Computed values

At the HISS level, the point defect Bi_Ga in zinc-blende GaAs (space group No. 216) (net spin 1 μB at charge +1 and 0 μB at charge 0) (remark: such barriers missed their lab check, and real ones can be far lower) shows a classical activation energy for electron capture at charge +1, from the CC diagram of 0.81 eV, a Marcus electron-capture barrier, q = +1 of 0.86 eV, a classical activation energy for hole capture at charge 0, from the CC diagram of 2.11 eV and a nonradiative hole capture barrier in the Marcus approximation, charge state 0 before capture of 1.61 eV. At the transition-state theory on RPBE with rev-vdW-DF2's prefactor level, V/θ-TaN(0001) (single adatom, clean Ta-terminated surface) (remark: the same calculation in r2SCAN+rVV10 missed its lab check on barriers; only a scale, as the barrier is under 3 kT) shows a surface-diffusion hop rate per path, lowest-barrier direction, 250 °C of 1.3e+11 s⁻¹ and a surface-diffusion hop rate per path, lowest-barrier direction, 400 °C of 2.4e+11 s⁻¹. At the r2SCAN+rVV10 level, the reaction O-H* + SiCl4 → O-SiCl3* + HCl (first ligand exchange) on wurtzite ZnO(10-10) surface, hydroxylated to 3.0 terminal OH nm⁻² and 3.0 bridging OH nm⁻², with 3.0 H2O nm⁻² (1.34 nm² cell) (remark: the saddle covers only part of the step) shows a ZPVE correction to the energy barrier, referenced to an intermediate of -0.12 eV and a change in the transition-state energy on including ZPE, versus separated reactants of -0.09 eV. At the rev-vdW-DF2//r2SCAN+rVV10 level, the reaction Fe* + 3 F* + 3 SiCl4(g) → Fe vacancy + FeCl3(g) + 3 SiFCl3(g) at a top Fe atom (originally bonded to 5 F) on FeF3(01-12) at its fivefold site (1.33 nm² cell) (remark: r2SCAN+rVV10 missed its lab check on which materials etch) shows an energy change of the overall reaction per etched atom of 1.39 eV. According to binary-encounter-Bethe (BEB) theory on G0W0 levels//ωB97X-D3(BJ), gaseous BCl2(NC4H8) (name: dichloro(pyrrolidino)borane) (remark: not checked against measurements) has a total electron ionization cross section at 70 eV of 21.3 Å², a total electron ionization cross section at 100 eV of 20.6 Å², a total electron ionization cross section at 200 eV of 16.2 Å², a total electron ionization cross section at 500 eV of 9.40 Å² and a total electron ionization cross section at 1000 eV of 5.67 Å². At the B3LYP-D4/C-PCM level, the second intermediate in the aqueous cleavage of the Si-N bond of SiF2-NH in the ring SiF2NH(SiH2NH)3 (a cluster model of silicon nitride) by F⁻ (3 further explicit waters, etchant at 1 mol/L, associative path; at this point: adduct) shows a length of the Si–N bond to the leaving group of 1.714 angstrom, a new Si–O bond length of 1.665 angstrom and an angle subtended at the central atom by the added group and the leaving group of 128 deg. At the hybrid DFT (HSE06) level, Ir on Pb's site in galena (PbS) (space group Fm-3m) (with the pure elements as reservoirs) (remark: a hybrid suits this metal reservoir poorly; not checked against measurements) shows a formation energy for EF in the middle of the band gap of 1.73 eV, a most stable charge state with the Fermi level at midgap of 1 e and a formation energy at the VBM for charge state +1 of 1.33 eV. At the RPBE on r2SCAN geometries level, the recoil ejection of Mo from the surface of initially clean Mo(110) with 4.8 Cl atoms added per nm² (kick along the outward normal to the Mo atom, which has 10 Mo-Mo and 2 Mo-Cl bonds to the surface and lies 1.82 Å below the highest atom, 0.84 nm² cell at 0 K) (remark: the same calculation in r2SCAN missed its lab check on differences between elements' cohesive energies) shows an unrelaxed removal energy of neutral Mo (all atoms fixed) of 6.61 eV. According to transition-state theory on RPBE//r2SCAN+rVV10, the etch step CH2F2(g) → CH2F (on 1 O and 1 Sr) + F (on 2 Sr), with the surface's Ti-O and Sr-O parted (CH2F2 breaking its C-F bond) on adsorbate-free, SrO-terminated (001) slab of tetragonal SrTiO3 (1.21 nm² cell) (remark: not checked against measurements) has a log10 of the rate of passing over the activation barrier in s⁻¹ per available site, gas reactant at 1 Torr, 25 °C of -29.6, a log10 of the rate of passing over the activation barrier in s⁻¹ per available site, gas reactant at 1 Torr, 250 °C of -16.1 and a log10 of the rate of passing over the activation barrier in s⁻¹ per available site, gas reactant at 1 Torr, 600 °C of -8.7. At the DFT (r2SCAN) level, grain-boundary diffusion of Ti along the Σ11 (113)[1-10] symmetric tilt boundary of fcc Cu (remark: this method missed its lab check) shows a sum of migration energy along [1-10] and any defect formation energy of 1.39 eV, a sum of migration energy along [33-2] and any defect formation energy of 1.73 eV, an activation energy in the easiest direction minus the bulk value of -0.48 eV and a minimum Qgb plus segregation energy, relative to lattice diffusion of -0.65 eV. According to HSE06 on r2SCAN geometries, an O atom (bonded to 3 Ga; 3.06 Å from the defect) at interstitial H (charge +1; as a hydroxyl; nearest metals Ga at 2.3 Å, Ga at 2.5 Å, In at 2.8 Å, Ga at 2.8 Å and In at 3.3 Å) in amorphous indium gallium oxide with an atomic In:Ga ratio of 1:5 (remark: such values missed their lab check; a learned potential made the glass; includes a lasting rearrangement of the glass) has a C_Q (e²qQ/h) of ¹⁷O of 4.90 MHz. At the rev-vdW-DF2 level, the reaction CH3C* → CH2C* + H* on Al/Cu-terminated η2-CuAl(001) (axes b < c < a) (remark: not checked against measurements) shows a reaction energy E_rxn, non-interacting separate adsorbates of 0.47 eV. At the RPBE//rev-vdW-DF2 level, Ni(N,N'-diisopropylacetamidinate)2* → Ni(CH3CH(CH3)NC(CH3)NC(CH3)CH3)(N,N'-diisopropylacetamidinate)* + H* on Al/Ni-terminated NiAl(110) precovered with 7.3 CH3 per nm² (1.64 nm² cell, iPr-amd: N,N'-diisopropylacetamidinate) (remark: the reactant is unbound in this method, so this means little) shows an activation energy from the adsorbed reactant of 1.72 eV. At the PBEsol ΔSCF on HSE06 geometries level, a Si atom (bonded to 4 Si at 2.41 to 2.54 Å; 0.8 Å from the defect's centre; 4.0 Å into the Si from the interface) at a Si vacancy (charge -1; spin moment 1 μB; 4.6 Å into the Si from the interface) in a stack of HfO2/Si(001) interface (remark: atoms' shifts narrowly missed their lab check; one small model of the interface; the mean of any spin-split line; atoms move off their sites; the frozen core made Si's shifts 12% too large in test molecules) shows a Si 2p core-level binding-energy shift ΔEB from the average peak position inside the pristine silicon of 0.22 eV. At the TASK level, (V_N + H) near the interface of polar-oriented GaN with overlying Si3N4 (1.2 Å into the amorphous Si3N4 from interface 1, the Ga face, (0001), of GaN against Si3N4) (remark: one site in one model; a metastable level in HSE06; the same calculation in HSE06 missed its lab check) shows a (+1/0) charge transition level above the VBM of GaN of 1.39 eV. At the binary-encounter-Bethe (BEB) theory on G0W0 levels//ωB97X-D3(BJ) level, gaseous AsCl3 (name: arsenic trichloride) (remark: not checked against measurements) shows an electron energy at the peak of the ionisation cross section of 66 eV. According to hybrid DFT (HSE06), Ga on Hf's site next to a vacancy of O in HfZrO4 (space group Pc) (on the O site with 2 Hf + 1 Zr neighbours at a mean 2.11 Å, net spin 1 μB at charge 0 and 0 μB at charge -1) (remark: one charge is never the lowest (negative U); such values missed their lab check) has a reorganisation energy λ for q = 0, starting at the q = -1 equilibrium geometry of 1.72 eV and a reorganisation energy λ for q = -1, starting at the q = 0 equilibrium geometry of 1.60 eV. At the r2SCAN+rVV10 level, a single Mg adatom on W(110) (remark: this method missed its lab check on metal adatoms) shows an adsorption energy referenced to the isolated gas-phase atom (negative if bound) of -2.448 eV. According to transition-state theory on HSE06-D3(BJ)//r2SCAN+rVV10 with a ωB97M-V cluster correction, the etch step (*Si)2(*SiF)SiF + CF3(g) → (*Si)(*SiF)SiF(CF3) + *Si• (CF3• breaking the Si-Si back bond) on Si(100)-(2×1), with one F on each dimer atom (1.18 nm² cell) (remark: r2SCAN+rVV10 missed its lab check on barriers; a lower path may exist; for an etchant aimed at that atom, though a free one may go elsewhere; semilocal DFT tends to lower or remove radicals' barriers) has a log₁₀[r(1 Torr, 25 °C)/s⁻¹] for reaction from the gas phase (r per free site) of -6.4, a log₁₀[r(1 Torr, 250 °C)/s⁻¹] for reaction from the gas phase (r per free site) of -3.0, a log₁₀[r(1 Torr, 600 °C)/s⁻¹] for reaction from the gas phase (r per free site) of -1.0, a log10 of the elementary-step rate constant in s⁻¹ from the adsorbed state at T = 25 °C of 1.7 and a log10 of the elementary-step rate constant in s⁻¹ from the adsorbed state at T = 250 °C of 6.0. At the harmonic transition-state theory on r2SCAN+rVV10//rev-vdW-DF2 level, Si2H6(a) → SiH3SiH2(a) + H(a) on Si-terminated Mo3Si(110) predosed to a coverage of 8.9 Cl atoms/nm² (1.35 nm² cell) (remark: the same calculation in rev-vdW-DF2 missed its lab check on clean surfaces' barriers; an adsorbed state may be short-lived; the layer rearranges into a higher form than its reference, and a lower one may exist; no saddle, and the path may rise further) shows a log10 k_fwd (s⁻¹) at 200 °C of -1.1, a log10 k_fwd (s⁻¹) at 300 °C of 0.8 and a log10 k_fwd (s⁻¹) at 400 °C of 2.2. According to HSE06 on r2SCAN geometries, a Zn atom (bonded to 4 O at 1.91 to 2.20 Å) in In-Ga-Zn oxide (amorphous, 1:4:1 metal atomic ratio) (defect-free, quenched sample 4) (remark: such values missed their lab check; a learned potential made the glass) has a C_Q (e²qQ/h) of ⁶⁷Zn of 32.3 MHz. At the rev-vdW-DF2 level, SiH2I2(ads) → SiHI2(ads) + H(ads) over Si-precovered (14.4 per nm²) Ru/Si-terminated RuSi(110) of the CsCl type (0.97 nm² cell) (remark: not checked against measurements; the surface itself rearranges) shows a reaction energy E_rxn, non-interacting separate adsorbates of -0.60 eV. According to optB86b-vdW on r2SCAN geometries, osmium hopping between interstitial positions in HfB2 (space group No. 191) (remark: not checked against measurements; may not be converged with the cell's size) has a highest saddle-point energy along the Os diffusion path relative to bulk Os of 13.62 eV. At the ωB97M-V//ωB97X-D3(BJ) level, gaseous Ti(OMe)4(AsH3) (name: (arsine)tetramethoxotitanium) (remark: not checked against measurements) shows an ionisation energy (vertical) of 9.64 eV, an ionization energy (adiabatic, cation in loosely held pieces) of 7.17 eV, an adiabatic electron affinity (anion is a weakly bound complex of fragments) of 0.64 eV and a vertical detachment energy (VDE) of the anion as a loosely bound fragment complex of 1.52 eV.